Computed values

## ordered SrAu$_{2}$Ga$_{1.5}$Al$_{0.5}$ (No. 115)
r²SCAN results
per-atom electron population of the occupied Au(5d) states: 9.6
centroid of the occupied Au 5d PDOS (E$_{F}$ = 0): -5.13 eV
per-atom electron population of the occupied Ga(4s) states: 1.5
centroid of the occupied Ga 4s PDOS (E$_{F}$ = 0): -6.36 eV
per-atom electron population of the occupied Ga(4p) states: 2.6
centroid of the occupied Ga 4p PDOS (E$_{F}$ = 0): -2.98 eV

## RuTi$_{2}$Zr (No. 123)
r²SCAN results
CIELAB lightness L*: 80
CIE 1976 a* coordinate: 3
b* coordinate in CIELAB colour space: -1
chroma C*: 3

## AuRhZn$_{2}$ (No. 139)
r²SCAN results
D(E$_{F}$) with spin-orbit interaction: 0.23 per eV per atom

## ordered Ta$_{0.5}$Nb$_{0.5}$Pt (No. 65)
r²SCAN results
unscreened Drude ħω_p: 6.47 eV
minimum principal-axis bare plasma energy ħω_p,min: 6.21 eV
lowest bulk plasmon energy: 13.86 eV
−ε$_{1}$/ε$_{2}$ at 633 nm: 0.19
solar absorptivity of the opaque material: 37 %
visible light transmission (VLT) through a 10 nm film: 16 %

## Cl$_{5}$NSi$_{2}$ (No. 14)
r²SCAN+rVV10 results
formation enthalpy: -1.44 eV/atom

## La$_{2}$Sn (No. 62)
r²SCAN results
density of states at the Fermi level: 0.74 per eV per atom

## Ga$_{5}$I$_{6}$In (No. 12)
r²SCAN+rVV10 results
mean atomic volume: 35.3 Å^3/atom

## Hf$_{3}$In$_{2}$S$_{6}$ (No. 12)
r²SCAN results
D(E$_{F}$) with spin-orbit interaction: 0.33 per eV per atom

## CaRh$_{2}$ (No. 227)
r²SCAN results
per-atom electron population of the occupied Rh(4d) states: 8.5
centroid of the occupied Rh 4d PDOS (E$_{F}$ = 0): -2.16 eV

## K6TlBr8 (P-31m)
r²SCAN+rVV10 results
distance to the convex hull: 70 meV per atom
cohesive energy: 2.98 eV/atom
ρ: 3.41 g/cm3
energy of formation including the spin-orbit interaction: -1.650 eV/atom

## K2NaMnF6 (I4/mmm)
r²SCAN+U results
bulk modulus divided by modulus of rigidity: 2.26
longitudinal speed of sound: 5.00 km/s
transverse sound velocity: 2.64 km/s
average speed of sound: 2.95 km/s
Debye temperature: 363 K
theoretical minimum κ$_{L}$: 0.97 W/m·K

## AgScTe2 (P2/m)
r²SCAN+rVV10 results
energy spacing of the two uppermost valence bands: 0.00 eV

## Br$_{9}$CsHf$_{2}$ (No. 13)
r²SCAN+rVV10 results
G: 8.1 GPa
tensile modulus: 20.3 GPa
Poisson's coefficient ν: 0.25
ρ: 5.06 g/cm3
bulk modulus (K): 13.2 GPa
A^U: 0.34

## Li$_{3}$NpSe$_{6}$V$_{2}$ (No. 2)
r²SCAN results
EFG tensor eigenvalue V$_{zz}$ for V: -4.24 ×10²¹ V/m²
(V$_{xx}$ − V$_{yy}$)/V$_{zz}$ at the V site: 0.70
V quadrupolar coupling constant C$_{Q}$ (absolute value): 5.33 MHz
position of the highest-frequency peak in the vanadium NQR spectrum: 1.08 MHz

## Ag$_{2}$BaSe$_{4}$Si (No. 121)
r²SCAN+rVV10 results
occupied Se 4p band center relative to the valence band maximum: -3.49 eV

## InSSeZr (No. 160)
r²SCAN results
ε$_{2}$^inter(3 eV): 7.6
ε$_{2}$^inter(5 eV): 9.8

## C$_{2}$ScTi (No. 194)
r²SCAN results
ε$_{2}$^inter(0.5 eV): 11
ε$_{2}$^inter(0.75 eV): 8.2
ε$_{2}$^inter(1 eV): 6.2
ε$_{2}$^inter(1.25 eV): 5.1
ε$_{2}$^inter(1.5 eV): 6.8
ε$_{2}$^inter(2 eV): 13

## potassium trifluoroargentate(II) (No. 62)
r²SCAN results
EFG tensor eigenvalue V$_{zz}$ for K: -1.03 ×10²¹ V/m²
(V$_{xx}$ − V$_{yy}$)/V$_{zz}$ at the K site: 0.94
K quadrupolar coupling constant C$_{Q}$ (absolute value): 1.50 MHz
position of the highest-frequency peak in the potassium NQR spectrum: 0.852 MHz
EFG tensor eigenvalue V$_{zz}$ for Ag: -12.6 ×10²¹ V/m²
(V$_{xx}$ − V$_{yy}$)/V$_{zz}$ at the Ag site: 0.03

## Y10Al4Ge11 (C2/m)
r²SCAN results
average atomic basin volume of yttrium from Bader analysis: 16.6 Å³
average atomic basin volume of aluminum from Bader analysis: 17.2 Å³
average atomic basin volume of germanium from Bader analysis: 27.3 Å³

## BS$_{4}$Se$_{3}$Y$_{8}$ (No. 166)
r²SCAN results
compression modulus: 87 GPa

## NbRhTa$_{4}$ (No. 65)
r²SCAN results
per-atom electron population of the occupied Ta(5d) states: 3.9
centroid of the occupied Ta 5d PDOS (E$_{F}$ = 0): -2.21 eV
per-atom electron population of the occupied Nb(4d) states: 4.5
centroid of the occupied Nb 4d PDOS (E$_{F}$ = 0): -1.82 eV
per-atom electron population of the occupied Rh(4d) states: 8.1
centroid of the occupied Rh 4d PDOS (E$_{F}$ = 0): -3.55 eV

## Ge$_{2}$Ru$_{3}$Ta$_{2}$ (No. 160)
r²SCAN shifted to the HSE06 gap results
long-wavelength refractive index: 4.62
high-frequency dielectric constant: 21.3
real part of the complex refractive index at 589 nm: 6.46
Δn(λ → ∞): 0.098
Δn(589 nm): 0.347
lowest photon energy with direct absorption coefficient α$_{dir}$ ≥ 1 μm⁻¹: 1.80 eV

## C15H22N2 (P21)
r²SCAN+rVV10 results
average Bader charge of C: 0.13 e
average Bader charge of H: 0.02 e
average Bader charge of N: -1.19 e

## Ca2Rh2Al (Immm)
r²SCAN results
average atomic basin volume of calcium from Bader analysis: 14.1 Å³
average atomic basin volume of rhodium from Bader analysis: 31.1 Å³
average atomic basin volume of aluminum from Bader analysis: 11.9 Å³